Calculated properties

Cr3Pd4 (space group I4/mmm); r²SCAN; D_calc: 10.31 g/cm^3; nearest-neighbor distance averaged over all atoms: 2.604 Å; lattice parameter along the a axis: 2.639 Å; unit-cell parameter c: 26.90 Å; mean Pd-site bond distance (CN = 12): 2.706 Å